Calculated properties

r2SCAN with HSE06 band edges run on Na4Pt3TiO8 (C2/m), Na vacancy, site 4f at 0.25 0.25 0.5 (remark: further charges may be stable) finished: (0/-1) defect level above the top of the valence band = 0.55 eV, (0/-1) defect level below the bottom of the conduction band = 1.61 eV
r2SCAN run on 3C-SiC (F-43m), hydrogen–oxygen defect pair (H_{i}–O_{C}) finished: (+3/+1) defect level above the top of the valence band = -0.01 eV
r2SCAN run on ferroelectric orthorhombic HfO2, vacancy–yttrium defect pair (V_{O}–Y_{Hf}) finished: (+2/+1) defect level above the top of the valence band = -0.29 eV, (+1/0) defect level above the top of the valence band = 3.07 eV, (0/-1) defect level above the top of the valence band = 3.66 eV, (-1/-3) defect level above the top of the valence band = 4.65 eV
HSE06 run on Al8SbAs7 (F-43m), antimony on the aluminum site (Sb_{Al}), 16e site (0.62, 0.62, 0.62) (remark: further charges may be stable) finished: (+2/+1) defect level above the top of the valence band = 0.64 eV, (+2/+1) defect level below the bottom of the conduction band = 1.06 eV, (+1/0) defect level above the top of the valence band = 1.08 eV, (+1/0) defect level below the bottom of the conduction band = 0.61 eV
r2SCAN with HSE06 band edges run on AlF3 (Cmcm), Mg on Al's site, site 4a at 0 0 0 (remark: further charges may be stable) finished: (0/-1) defect level above the top of the valence band = 3.28 eV, (0/-1) defect level below the bottom of the conduction band = 6.98 eV
r2SCAN with HSE06 band edges run on CdZn3O4 (Pmn21), native zinc interstitial (Zn_{i}) (remark: further charges may be stable) finished: (+2/+1) defect level above the top of the valence band = 1.89 eV, (+2/+1) defect level below the bottom of the conduction band = 0.09 eV, (+1/0) defect level above the top of the valence band = 1.96 eV, (+1/0) defect level below the bottom of the conduction band = 0.02 eV
r2SCAN run on wurtzite AlN, titanium–oxygen defect pair (Ti_{Al}–O_{N}) (remark: at or just beyond a band edge in HSE06) finished: (-1/-2) defect level above the top of the valence band = 5.05 eV
HSE06 run on cuprite Cu2O, zinc–magnesium defect pair (Zn_{Cu}–Mg_{Cu}) (remark: the host may rearrange around Mg_Cu–Zn_Cu(+1)) finished: (+2/+1) defect level above the top of the valence band = 0.54 eV, (+2/+1) defect level below the bottom of the conduction band = 1.49 eV
HSE06 run on fergusonite HoTaO4 (C2/c), hydrogen at an interstitial site (H_{i}) (remark: 4f levels left out) finished: (+1/-1) defect level above the top of the valence band = 4.13 eV, (+1/-1) defect level below the bottom of the conduction band = 1.58 eV
HSE06 run on α-quartz SiO2, vacancy–arsenic defect pair (V_{O}–As_{Si}) finished: (0/-1) defect level above the top of the valence band = 5.38 eV, (0/-1) defect level below the bottom of the conduction band = 2.40 eV
HSE06 run on Cd8Te7Se (F-43m), fluorine-on-tellurium substitution (F_{Te}), on the 24g position, fractional coordinates 0.5, 0.25, 0.25 (remark: further charges may be stable) finished: (+1/-1) defect level above the top of the valence band = 1.37 eV, (+1/-1) defect level below the bottom of the conduction band = 0.03 eV
HSE06 run on K3BAs2 (C2/c), hydrogen at an interstitial site (H_{i}) finished: (+1/0) defect level above the top of the valence band = 0.64 eV, (+1/0) defect level below the bottom of the conduction band = 1.46 eV, (0/-1) defect level above the top of the valence band = 0.89 eV, (0/-1) defect level below the bottom of the conduction band = 1.21 eV
r2SCAN with HSE06 band edges run on AgCuAl2S4 (I-42m), interstitial H finished: (+1/-1) defect level above the top of the valence band = 1.22 eV, (+1/-1) defect level below the bottom of the conduction band = 1.36 eV
PBE0 run on wurtzite ZnO (P63mc), N on O's site next to a vacancy of Zn (remark: N_O–v_Zn(+3) can rearrange into a lower defect; N_O–v_Zn can rearrange into a lower defect) finished: (+3/+1) defect level above the top of the valence band = 1.57 eV
HSE06 run on CdZn2S3 (Cc), sulfur on the zinc site (S_{Zn}), on the 4a site, fractional coordinates 0.0, 0.25, 0.5 finished: (-1/-2) defect level above the top of the valence band = 1.91 eV, (-1/-2) defect level below the bottom of the conduction band = 0.91 eV
r2SCAN with HSE06 band edges run on Cu2TiSe3 (C2/m), bromine-on-selenium substitution (Br_{Se}), on the 4i (0.09, 0, 0.84) site (remark: further charges may be stable) finished: (+1/0) defect level above the top of the valence band = 0.74 eV, (+1/0) defect level below the bottom of the conduction band = 0.10 eV